Formula, Functional, Remark, Hopping rate per path in the easiest direction at 25 °C [s⁻¹], Hopping rate per path in the easiest direction at 100 °C [s⁻¹], Hopping rate per path in the easiest direction at 250 °C [s⁻¹], Hopping rate per path in the easiest direction at 400 °C [s⁻¹]
one Ir atom adsorbed on the Ru(0001) slab with an applied equibiaxial tensile strain of 1.5%, transition-state theory on RPBE with r²SCAN+rVV10's prefactor, not checked against measurements, 280, 29000, 5.5e+06, 1e+08